Computed values

PH3 adsorbed on the clean La2O3(0001) surface of the hexagonal phase, undissociated, 0.83 molecules/nm² by rev-vdW-DF2//r2SCAN+rVV10 (remark: not checked against measurements) → E_slab+ads − E_slab − E_ads,free -0.34 eV
ordered Si0.5Ge0.5 (F-43m), struck Ge lattice atom, E_recoil = 24.8 eV, single run, T = 0 K, N = 144 atoms, CN = 4 (Si), PKA direction [0.75 0.4 1], 54° off the PKA→Si bond vector, impact parameter b = 1.3 Å to Ge 3.7 Å ahead by PBEsol on r2SCAN geometries (remark: not checked against measurements; may depend on the cell's size, as an interstitial ended nearer an image of its vacancy) → excess energy of the relaxed damaged cell over the undamaged cell 5.16 eV
TiCl4 on m-HfO2(-111) bearing 2.3 singly coordinated OH, 2.3 bridging OH and 2.3 molecular H2O per nm², undissociated, 0.76 molecules/nm² by r2SCAN+rVV10 (remark: not checked against measurements; partly dissociated, with a bond stretched by over 18%; a bond of the surface opens) → E_slab+ads − E_slab − E_ads,free -2.27 eV
O vacancy near the interface of Al2O3 on cation-terminated In0.5Ga0.5As(001), 4.5 Å into the amorphous Al2O3 from interface 2, the lower cation-terminated (001) face of In0.5Ga0.5As against Al2O3, at a site bonded to 3 Al by HSE06 (remark: one site in one model; one charge is only metastable; a lower structure may be missing; this method missed its lab check) → ε(+2/+1) − E_VBM, In0.5Ga0.5As 2.00 eV, thermodynamic transition level (+2/+1), energy below the conduction band edge of In0.5Ga0.5As -1.48 eV, E(+2/+1) − EV, with EV of amorphous Al2O3 4.12 eV, E_CBM(a-Al2O3) − ε(+2/+1) 1.31 eV, ε(+2/0) − E_VBM, In0.5Ga0.5As 1.98 eV, thermodynamic transition level (+2/0), energy below the conduction band edge of In0.5Ga0.5As -1.46 eV
Rh2Si (Pnma), monocrystalline with (101) top facet, current flow in the plane of that facet and normal to [010], zero surface specularity by r2SCAN + a Boltzmann size-effect model (remark: not checked against measurements; its bulk resistivity comes from a calculation that missed its lab check) → 295 K resistivity of a square nanowire, 5 nm × 5 nm cross-section 72.9 micro-ohm cm, 295 K resistivity of a square nanowire, 10 nm × 10 nm cross-section 60.4 micro-ohm cm, 295 K resistivity of a square nanowire, 20 nm × 20 nm cross-section 54.3 micro-ohm cm
gas-phase reaction InMe(NMe2)2 → InMe(NMe2) + NMe2 by ωB97M-V//PBE0-D3(BJ) (remark: not checked against measurements) → enthalpy of bond dissociation at 298 K 243.9 kJ/mol, ΔGr at 298 K and 1 bar 191 kJ/mol, ΔGr at 500 K and 1 bar 153 kJ/mol, ΔGr at 700 K and 1 bar 115 kJ/mol
solid Ca(diglyme)(C2H12B2N)2 (C2H12B2N has SMILES [BH3-][N+]([BH3-])(C)C), 4 formula units per primitive unit cell of the Pnma molecular crystal by rev-vdW-DF2 → d_avg(Ca–O) 2.445 Å, d_avg(Ca–B) 2.858 Å, min. intermol. B-H dist. 2.72 Å, shortest intermolecular d(H···H) 2.02 Å, min. intermol. C-H dist. 2.91 Å
gas-phase reaction AuMe3(vtms) → AuMe3 + SiMe3(vinyl), vtms: vinyltrimethylsilane by ωB97M-V//PBE0-D3(BJ) (remark: this method missed its lab check) → enthalpy of bond dissociation at 298 K 89.9 kJ/mol, ΔGr at 298 K and 1 bar 29 kJ/mol, ΔGr at 500 K and 1 bar -11 kJ/mol, ΔGr at 700 K and 1 bar -51 kJ/mol
clean CoSi2(111) surface with Si–Co–Si trilayer termination, intact adsorbed N2H4, 0.91 nm⁻² coverage by r2SCAN on r2SCAN+rVV10 geometries → work function after adsorption 4.63 eV
clean Mo(110), surface Mo atom (bonded to 10 Mo, and to Cl of the adsorbate; level with the adsorbate-free surface's top heavy atom; one of 6 alike) beside the adsorbed product of the step MoOCl4 → MoOCl3* + Cl*, 0.89 nm⁻² coverage by r2SCAN+rVV10 (remark: the product may have lower forms) → smallest bonded Mo–Mo distance 2.65 Å, maximum bond distance r_max(Mo–Mo) 3.18 Å, Mo–Cl(ads) bond length 2.51 Å
Ru(0001)-(2×2) with 0.25 ML of O in hcp sites, N atom (in C6H18HfN3; bonded to 2 C and Hf; one of 2 alike) of the adsorbed product of the step Hf(NMe2)4 → Hf(NMe2)3* + NMe2*, 0.99 nm⁻² coverage by r2SCAN on r2SCAN+rVV10 geometries (remark: the product may have lower forms; the hole is probably overscreened in this small cell) → Bader charge on N in the core-hole state, including the charge of the hole -1.18 e, Bader electron gain ΔN of the adsorbate in response to core ionization (overestimates the transferred charge) 0.62
the gas-phase dissociation ZrCl2(NMe2) → ZrCl2 + NMe2 by CCSD(T)//ωB97X-D3(BJ) (remark: not checked against measurements) → D_0 4.27 eV
gaseous 1-methoxy-2-methyl-2-propanol (Hmmp), O atom (bonded to 2 C), free molecule by r2SCAN on r2SCAN+rVV10 geometries → ground-state partial charge on O from Bader analysis -1.15 e, Bader charge on O in the core-hole state, including the charge of the hole -0.65 e
amorphous Si40O70 cell representing SiOₓ at x = 1.75, reaction Si-O + HF → Si-F + H-O of one molecule with one Si-O bond, one bond chosen for product stability, 1.63 Å long, coordination 4 O at the attacked Si and 2 Si at the leaving O, angle at that O 139° by PBE0-D3(BJ) on r2SCAN+rVV10 geometries (remark: the glass is a bond-switching model) → calculated electronic gap of the cell at k = 0 before the gas molecule enters 6.37 eV, calculated HOMO–LUMO gap of the reactant-complex cell at Γ 6.41 eV, calculated gamma-point energy gap of the simulation cell at the TS geometry 6.41 eV, calculated band gap Eg of the simulation cell (Γ point, product) 6.44 eV
2,2,6,6-tetramethyl-3,5-heptanedione (enol) adsorbed on α-cristobalite SiO2(101) with 4.9 single silanols per nm², undissociated, 0.61 molecules/nm² by r2SCAN+rVV10 (remark: this method missed its lab check) → E_slab+ads − E_slab − E_ads,free -1.17 eV
one Pt atom on free-standing pristine graphene, at 2% biaxial tension by HSE06+rVV10 on r2SCAN+rVV10 geometries (remark: the same calculation in r2SCAN+rVV10 missed its lab check) → depth of the deepest binding site below the free-atom energy (positive if bound) 1.75 eV, ETS − E_free atom for penetration through the sheet 7.60 eV
clean RuAl(110) slab, O atom (bonded to C, and to Ru of the surface; one of 3 alike) of intact adsorbed dicobalt hexacarbonyl tert-butylacetylene, 1.00 nm⁻² coverage by RPBE ΔSCF on r2SCAN+rVV10 geometries (remark: its lab check passed, but had no case like this; at best metastable, as a reacted form is lower) → BE(O 1s) relative to the Fermi edge with single-line experimental calibration 530.88 eV
N_O in a-In2O3, O site, originally CN = 4 with r(O–In) = 2.12, 2.13, 2.26, 2.36 Å by HISS (remark: a learned potential made the glass; not checked against measurements, and a related check on crystals missed; a single hole may be bound too weakly; one site in one model) → effective correlation energy U 0.02 eV
amorphous InGaZnO4, O atom (neighbours Zn at 1.97 Å (which has 2 O), Zn at 2.01 Å (4 O), In at 2.20 Å (6 O), In at 2.23 Å (6 O); 2.42 Å from the defect) at an O vacancy holding one H (charge -1; as H on metal; the missing O was bonded to 1 Ga and 2 Zn; nearest metals Ga at 1.7 Å, Zn at 1.9 Å, Zn at 2.1 Å, Ga at 3.2 Å and Ga at 3.6 Å) by r2SCAN (remark: such values missed their lab check; a learned potential made the glass; it may ionize in a larger cell; metals trap two of the electrons, and in HSE06 such forms are almost never as stable as charge +1) → ¹⁷O quadrupole coupling constant (C_Q) 2.97 MHz, EFG asymmetry parameter η 0.33
GaAs, complex of a substitutional B impurity at the Ga site and a substitutional O impurity at the As site (B_Ga–O_As), charge -1, atom: O with 1 B at 1.31 Å and 1 Ga at 1.97 Å, part of the defect by r2SCAN → ground-state q_Bader(O) -1.50 e
a-GaZnO (Ga:Zn = 2:1), O atom (bonded to 2 Ga and 1 Zn at 1.85 to 1.98 Å), non-defective cell, melt-quench realization 1 by r2SCAN with semicore states (remark: such values missed their lab check; a learned potential made the glass) → ¹⁷O quadrupole coupling constant (C_Q) 4.18 MHz
sapphire (Al2O3), substitutional Ru impurity at the Al site (Ru_Al), charge state -1, free-carrier scattering neglected, defect concentration 1 × 10²⁰ cm⁻³, directionally averaged by HSE06 (partly with r2SCAN force constants) + T-matrix and Boltzmann transport (remark: the same calculation in r2SCAN missed its lab check on dopants that give free carriers; the defect's scattering is probably a little low) → thermal conductivity (lattice part, 200 K) 47.0 W/(m·K), thermal conductivity (lattice part, 400 K) 21.2 W/(m·K), thermal conductivity (lattice part, 600 K) 14.4 W/(m·K)
gas-phase reaction MoOCl2 → MoOCl + Cl by optB88-vdW//PBE0-D3(BJ) → molar reaction enthalpy at 298 K 436.4 kJ/mol
bare W(110), reaction MoOCl4 → MoOCl3* + Cl*, 1.13 nm² cell, gas at 10 Pa by transition-state theory on optB88-vdW//r2SCAN+rVV10 (remark: r2SCAN+rVV10 missed its lab check on sticking probabilities; an upper limit; no saddle was found) → lg(r_net / s⁻¹) per site, competing pathways excluded, T = 150 °C 4.2, lg(r_net / s⁻¹) per site, competing pathways excluded, T = 250 °C 4.2, lg(r_net / s⁻¹) per site, competing pathways excluded, T = 350 °C 4.1, lg(r_net / s⁻¹) per site, competing pathways excluded, T = 450 °C 4.1
gas-phase ion-pair formation e⁻ + TiCl2(NEtMe) → TiCl(NEtMe)⁺ + Cl⁻ + e⁻ by ωB97M-V//ωB97X-D3(BJ) (remark: not checked against measurements) → minimum energy thermochemically required for the reaction at 0 K 7.59 eV
interfacial B in the Ru(0001)/N-TiN(111) coincidence interface (N-terminated TiN), one solute atom per 1.01 nm², with TiN strained 0.3% and 0.3% to fit a 16:13 surface-cell match at 13.9° rotation by RPBE (remark: the same calculation in r2SCAN missed its lab check; an idealized interface, with no sites tried inside the TiN) → effect of solute on work of separation, per solute atom, Rice-Wang (positive = cohesion-enhancing, negative = embrittling), TiN-side fracture surface carrying the solute -1.78 eV
La,Al-codoped polar orthorhombic (Pca2_1) HfO2 with La on 6.25% and Al on 6.25% of the cation sites and compensating vacancies on 3.12% of the O sites, no applied stress, one SQS realization with cell contents Hf28La2Al2O62 by HSE06 (remark: not checked against measurements; the polar phase is strongly distorted) → calculated energy band gap (counting any defect levels) 5.37 eV
clean Si(100)-p(2×2) surface with asymmetric dimers, Cl atom (bonded to Si of the surface) of reacted SiH3Cl (split into SiH3 (on Si) and Cl (on Si)), 0.85 nm⁻² coverage by r2SCAN ΔSCF on r2SCAN+rVV10 geometries (remark: not checked against measurements; other products may be lower) → Cl 2p3/2 binding energy shift relative to Cl bonded to Si in gas-phase SiH3Cl -2.24 eV, Cl 2p3/2 BE shift, initial-state part (reference: Cl bonded to Si in gas-phase SiH3Cl) 0.16 eV, final-state component ΔE_final of the Cl 2p3/2 shift from Cl bonded to Si in SiH3Cl gas -2.40 eV
AlH2Cl* → AlH2* + Cl* step on the Al-terminated γ-TiAl(110) slab by rev-vdW-DF2 (remark: this method missed its lab check; a bond is so stretched that an adsorbate may be little more than its pieces) → forward barrier Ea,fwd, referenced to the adsorbed reactant 0.55 eV
clean Cu(111), reaction C11H19O2* + H2 → Hthd + H* at a full inhibitor layer of 2,2,6,6-tetramethyl-3,5-heptanedione (enol) (bound by Hthd → C11H19O2* + ½ H2; 1.3 per nm²), cell footprint 1.48 nm², gas pressure set to 10 Pa by transition-state theory on rev-vdW-DF2//r2SCAN+rVV10 (remark: r2SCAN+rVV10 missed its lab check on layers' densities and losses) → lg(r_net / s⁻¹) per site, competing pathways excluded, T = 150 °C -1.4, lg(r_net / s⁻¹) per site, competing pathways excluded, T = 250 °C -0.6, lg(r_net / s⁻¹) per site, competing pathways excluded, T = 350 °C 0.0, lg(r_net / s⁻¹) per site, competing pathways excluded, T = 450 °C 0.4
anatase (TiO2)_8 containing 2 substitutional Hf at Ti positions, C2/m, one SQS, σij = 0 by r2SCAN+rVV10 (remark: not checked against measurements) → average Ti bond length 1.952 Å, effective number of neighbours coordinating titanium 5.9, average Hf bond length 2.053 Å, effective number of neighbours coordinating hafnium 6
Zr_Mo in free-standing monolayer 2H-MoTe2 by r2SCAN+rVV10 (remark: such values missed their lab check) → trap level Et − Ev (+/0) -0.14 eV, trap depth Ec − Et (+/0) 1.32 eV, (+1/0) transition level referenced to vacuum -5.22 eV, trap level Et − Ev (0/-) 0.44 eV, trap depth Ec − Et (0/-) 0.73 eV, (0/-1) transition level referenced to vacuum -4.63 eV